crystal; symmetry; theory; result
MgIr2Ga; Fm-3m; DFT-r2SCAN; "shear modulus 109 GPa; Young's modulus 280 GPa; Poisson ratio 0.28; density 14.1 g/cm³; hydrostatic bulk modulus 209 GPa; universal anisotropy index 0.06"
Pr₄(SeO₃)₂(SeO₄)F₆; C2/c, no. 15; DFT-r2SCAN; "mean Bader basin volume (Pr) 16.1 Å³; mean Bader basin volume (Se) 14.5 Å³; mean Bader basin volume (O) 15.0 Å³; mean Bader basin volume (F) 12.0 Å³"
M6C-type W₃Fe₃C; -; DFT-r2SCAN; "shear modulus 132 GPa; Young's modulus 339 GPa; Poisson ratio 0.28; density 13.9 g/cm³; hydrostatic bulk modulus 254 GPa; universal anisotropy index 0.08"
Y3GaAl3; Imm2; DFT-r2SCAN; "nearest neighbours (Ga–Al) 2.53 Å; nearest neighbours (Al–Al) 2.62 Å; nearest neighbours (Y–Al) 3.07 Å; nearest neighbours (Y–Ga) 3.08 Å"
La₆CrGe₂Se₁₄; P1, no. 1; r²SCAN+rVV10; "electrons per atom (filled shells, La 5d) 1.8; electrons per atom (filled shells, La 4f) 0.2; band centre from the valence band top (filled shells, La 4f) -2.44 eV; electrons per atom (filled shells, Cr 3d) 4.7; band centre from the valence band top (filled shells, Cr 3d) -2.01 eV; electrons per atom (filled shells, Ge 4s) 1.3"
TlCu₃S₂; C2/m, no. 12; DFT-r2SCAN; "electrons per atom (filled shells, Tl 6s) 1.9; band centre from the valence band top (filled shells, Tl 6s) -5.57 eV; electrons per atom (filled shells, Tl 6p) 1.0; electrons per atom (filled shells, Cu 3d) 9.7; band centre from the valence band top (filled shells, Cu 3d) -2.69 eV; electrons per atom (filled shells, S 3p) 4.9"
FrBiO₂; C2/c, no. 15; r²SCAN+rVV10 shifted to the HSE06 gap; "refractive index at 589 nm (along b) 1.99; refractive index at 589 nm (nearly perpendicular to the bc plane) 2.03; refractive index at 589 nm (at 5° from c) 2.16"
C₁₆H₁₆N₂O; P2₁, no. 4; r²SCAN+rVV10; "mean Bader charge (C) 0.13 e; mean Bader charge (H) 0.11 e; mean Bader charge (O) -1.26 e; mean Bader charge (N) -1.29 e"
NaTlHfCl₆; P3̄1c, no. 163; r²SCAN+rVV10; "mean Bader charge (Na) 0.88 e; mean Bader charge (Tl) 0.80 e; mean Bader charge (Hf) 2.51 e; mean Bader charge (Cl) -0.70 e"
CaZnAsBr; R3̄m, no. 166; DFT-HSE06; calculated band gap 1.71 eV
C₉H₈F₇NSi; P1̄, no. 2; r²SCAN+rVV10 shifted to the HSE06 gap; "onset of direct absorption at 1 per μm 4.06 eV; calculated onset above band gap 0.18 eV; onset of direct absorption at 10 per μm 5.35 eV; direct absorption at 589 nm 0.00 per μm; efficiency of an ideal solar cell 0.5 μm thick by direct absorption 0.0 %"
GaTiSnCl₆; C2, no. 5; r²SCAN+U+rVV10 shifted to the HSE06 gap; "refractive index at 589 nm (at 17° from c) 2.07; refractive index at 589 nm (along b) 2.09; refractive index at 589 nm (at 15° from a) 2.29"
SrAgTe₂S₄; I4̄2m, no. 121; DFT-r2SCAN; "interband ε2 (3 eV) 4.1; interband ε2 (5 eV) 5.7"
Fr₂PbBi₂; C2/m, no. 12; r²SCAN+rVV10; "mean Bader charge (Fr) 0.67 e; mean Bader charge (Pb) -0.02 e; mean Bader charge (Bi) -0.66 e"
AgMnTe2; R-3m; DFT-r2SCAN; "site moments (Mn) 4.22 μB; site moments (Te) -0.14 μB"
ordered PuI₀.₅Cl₁.₅; C2/m, no. 12; r²SCAN+U; energy of formation -2.05 eV per atom